Calculated properties

| Formula | Space group | System | Functional | Remark | Result |
|---|---|---|---|---|---|
| Sn4TiS4Se6 | P3m1 | - | rVV10 | - | volume 24.9 Å³ per atom |
| BaBO₃ | P1, no. 1 | - | mBEEF | doubtful: it includes the strain energy of another functional's geometry | formation energy -2.67 eV per atom |
| Pb₅Si₃ | P-43m, no. 215 | - | PET-OMat-S (machine-learned potential) | without LO-TO splitting | highest zone-center phonon 266 cm⁻¹ |
| MgHfPtZn | F-43m, no. 216 | biaxially strained by +0.75% in the (001) plane | rSCAN | - | density of states within about 0.2 eV of the Fermi level 0.434 states/eV per atom; mean Fermi velocity 4.560 10⁵ m/s |
| hcp Ir | P6₃/mmc, no. 194 | biaxially strained by +2.4% in the (11-20) plane | HSE06 | without LO-TO splitting | highest zone-center phonon 157 cm⁻¹ |
| CsLi₂As | Pmmn, no. 59 | - | PBEsol | - | lowest optical phonon at the zone centre (negative if imaginary) 32.21 cm⁻¹ |
| SrLaAsS | R3m, no. 160 | - | HSE06 | - | theoretical smallest direct gap 1.631 eV |
| SiH₃I | Pmn2₁, no. 31 | with the lattice vectors of SiH₃Br | HSE06+BSE | - | binding energy of the lowest direct exciton 0.974 eV; energy of the lowest bright exciton 3.732 eV; refractive index at 589 nm with excitons 2.016 |
| AgGa2Zn5 | I4/mmm | - | PET-MAD-S 1.6 (machine-learned potential) | - | bulk modulus 78 GPa |
| alpha-N | Pa-3, no. 205 | - | rev-vdW-DF2 | - | volume 21.4 Å³ per atom |
| CdZn3S4 | P-4m2 | - | r2SCAN | - | lowest optical phonon at the zone centre (negative if imaginary) 55.61 cm⁻¹ |
| ZnGa₂SeSTe₂ | P1, no. 1 | biaxially strained by -3% in the (100) plane | r2SCAN | - | lowest optical phonon at the zone centre (negative if imaginary) 69.47 cm⁻¹; mean electronic relative permittivity 7.794; long-wavelength refractive index (mean over directions) 2.792 |